DFT results

InGaZnO4 (amorphous, low density, 5.24 g/cm³), Zn atom (bonded to 4 O; 3.60 Å from the defect) at interstitial H (charge +1; as a hydroxyl; nearest metals Zn at 2.4 Å, In at 2.5 Å, In at 2.7 Å, In at 2.7 Å and Zn at 3.6 Å) by r2SCAN meta-GGA (remark: not checked against measurements; a learned potential made the glass; without the cell's charged background, about 0.2 eV higher per unit of positive charge; with the core hole its sign may differ) => initial-state Zn 1s binding-energy shift (relative to its element's mean in the defect-free film) 0.17 eV, initial-state Zn 1s binding-energy shift (relative to the same atom without the defect) 0.12 eV
α-cristobalite SiO2(101) slab bearing 4.9 single silanols (≡Si-OH) per square nanometer of surface, band of the O-H stretch of weakly hydrogen-bonded OH bonded to Si (the higher in wavenumber of 2 such; 2 modes per cell) at the reacting site after the step O-H* + HfCl4 → O-HfCl3* + HCl, 1.6 nm² cell by r2SCAN+rVV10 (remark: such values missed their lab check in r2SCAN+rVV10; the product may have lower forms) => harmonic wavenumber of the band's lowest mode 3777 cm-1, harmonic wavenumber of the band's highest mode 3783 cm-1